Calculated properties

Task: estimate the PET-MAD-S 1.6 (machine-learned potential) result for a neutral Al interstitial in Zr10Al6O (P-31m) (34-atom cell, from the pure elements).
Answer: defect formation enthalpy ΔHf 1.18 eV

Q: What does DFT-LDA give for a neutral tin antisite on the germanium site (Sn(Ge)) in SnGeO2 (P4/nmm, #129) (32-atom supercell, referenced to the pure elements) (remark: doubtful: it includes the strain energy of another functional's geometry)?
A: The defect formation enthalpy ΔHf is -0.46 eV.

Task: estimate the GGA-PBEsol result for the neutral oxygen self-interstitial (O(i)) in BaSr2Ti3O9 (barium strontium titanium oxide) (P4/mmm, #123) (30-atom supercell, referenced to the pure elements) (remark: doubtful: the cell's symmetry or starting geometry may have kept it from a lower structure).
Answer: defect formation enthalpy ΔHf 4.40 eV

Task: estimate the r²SCAN result for a neutral missing titanium atom (v(Ti)) (site 2 of 2) in Ti2NbTa2C5 (titanium niobium tantalum carbide) (Cm, #8) (30-atom supercell, referenced to the pure elements) (remark: doubtful: it includes the strain energy of another functional's geometry).
Answer: defect formation enthalpy ΔHf 6.05 eV

Q: What does GGA-PBE give for a neutral germanium antisite on the titanium site (Ge(Ti)) in Ti2HfGeO8 (P2/m, #10) (24-atom supercell, referenced to the pure elements)?
A: The defect formation enthalpy ΔHf is 4.54 eV.

Q: What does GGA-PBEsol give for a neutral missing tin atom (v(Sn)) (next to 1 Si and 3 Sn) in SiSn (R3m, #160) (supercell size: 32 atoms, chemical potential limit: Si-rich) (remark: doubtful: it includes the strain energy of another functional's geometry)?
A: The defect formation enthalpy ΔHf is 1.64 eV.

Q: What does r²SCAN+rVV10 give for a neutral niobium antisite on the molybdenum site (Nb(Mo)) (site 1 of 2) in NbWMo2S8 (niobium tungsten molybdenum sulfide) (Pmm2, #25) (24-atom supercell, referenced to the pure elements) (remark: doubtful: it includes the strain energy of another functional's geometry)?
A: The defect formation enthalpy ΔHf is -0.35 eV.

Q: What does GGA-PBE give for neutral nitrogen at an interstitial site (N(i)) in rhombohedral Sb (32-atom supercell, referenced to the pure elements)?
A: The defect formation enthalpy ΔHf is 2.07 eV.

Task: estimate the MACE-MPA-0 (machine-learned potential) result for the neutral tellurium self-interstitial (Te(i)) in MgTe (magnesium telluride) (Cmc2_1, #36) ((10-10) biaxial strain ε = +1.5%, 32-atom cell, Mg-rich limit).
Answer: defect formation enthalpy ΔHf 3.08 eV

Q: What does r²SCAN give for a neutral missing silicon atom (v(Si)) (site 4 of 5) in Ti8Si7Ge (C2/m, #12) (32-atom supercell, referenced to the pure elements) (remark: doubtful: it includes the strain energy of another functional's geometry)?
A: The defect formation enthalpy ΔHf is 1.93 eV.

Task: estimate the GGA-PBEsol result for a neutral missing phosphorus atom (v(P)) (site 7 of 8) in In2GaAlP4 (indium gallium aluminum phosphide) (Cm, #8) (32-atom supercell, referenced to the pure elements) (remark: doubtful).
Answer: defect formation enthalpy ΔHf 2.32 eV

Q: What does GGA-PBEsol give for a neutral missing hafnium atom (v(Hf)) in HfGeO4 (C2/c, #15) (24-atom supercell, referenced to the pure elements) (remark: doubtful: it relaxed to a cell whose proportions differ from the given one's by over 8%)?
A: The defect formation enthalpy ΔHf is 15.83 eV.

Task: estimate the SevenNet-l3i5 (machine-learned potential) result for a neutral molybdenum antisite on the rhenium site (Mo(Re)) in ReMoS3Se (P3m1, #156) (24-atom supercell, referenced to the pure elements) (remark: doubtful: it includes the strain energy of another functional's geometry).
Answer: defect formation enthalpy ΔHf -2.32 eV

Task: estimate the GGA-PBEsol result for a neutral missing oxygen atom (v(O)) (next to 1 Hf, 3 O and 2 Ti) in Hf2ZrTiO8 (hafnium zirconium titanium oxide) (Pm, #6) (24-atom supercell, referenced to the pure elements).
Answer: defect formation enthalpy ΔHf 4.99 eV

Task: estimate the PW91 result for a neutral missing oxygen atom (v(O)) (site 4 of 4) in HfZrO4 (hafnium zirconium oxide) (Pc, #7) (24-atom supercell, referenced to the pure elements) (remark: doubtful: it includes the strain energy of another functional's geometry).
Answer: defect formation enthalpy ΔHf 6.34 eV

Q: What does vdW-DF give for a neutral missing oxygen atom (v(O)) (next to 1 Ti) in tetragonal TiBaO3 (30-atom supercell, referenced to the pure elements) (remark: doubtful: it includes the strain energy of another functional's geometry)?
A: The defect formation enthalpy ΔHf is 5.71 eV.

Task: estimate the GGA-PBE result for a neutral missing magnesium atom (v(Mg)) in Au-Mg compound Au3Mg2 (P-3m1, #164) (supercell size: 30 atoms, chemical potential limit: Mg-rich) (remark: doubtful: it includes the strain energy of another functional's geometry).
Answer: defect formation enthalpy ΔHf 1.65 eV

Task: estimate the PBE+D3(BJ) result for a neutral Mg vacancy (site 1 of 2) in MgZn2O3 (P1) (24-atom cell, from the pure elements) (remark: doubtful: it includes the strain energy of another functional's geometry).
Answer: defect formation enthalpy ΔHf 8.59 eV

Task: estimate the GGA-PBE result for a neutral zirconium antisite on the tantalum site (Zr(Ta)) in ZrTaC2 (zirconium tantalum carbide) (R-3m, #166) (28-atom supercell, referenced to the pure elements).
Answer: defect formation enthalpy ΔHf -0.39 eV

Task: estimate the GGA-PBE result for a neutral copper antisite on the tungsten site (Cu(W)) in Ti-W-Cu compound TiWCu (P3m1, #156) (27-atom supercell, referenced to the pure elements).
Answer: defect formation enthalpy ΔHf -0.39 eV

Q: What does PBE+D3(BJ) give for a neutral Se vacancy (site 3 of 4) in 4H-NbSe2 (P-6m2) (36-atom cell, Se-rich)?
A: The defect formation enthalpy ΔHf is 2.84 eV.

Q: What does rev-vdW-DF2 give for a neutral Te vacancy in Ga2TeSe (P63mc) (32-atom cell, from the pure elements)?
A: The defect formation enthalpy ΔHf is 2.13 eV.

Q: What does vdW-DF-cx give for a neutral cadmium antisite on the zinc site (Cd(Zn)) in ZnCd3SeTe3 (R3m, #160) (32-atom supercell, referenced to the pure elements) (remark: doubtful: it includes the strain energy of another functional's geometry)?
A: The defect formation enthalpy ΔHf is -0.02 eV.

Task: estimate the r²SCAN result for neutral copper at an interstitial site (Cu(i)) in LaYTa2O8 (lanthanum yttrium tantalum oxide) (C2, #5) (24-atom supercell, referenced to the pure elements).
Answer: defect formation enthalpy ΔHf 4.38 eV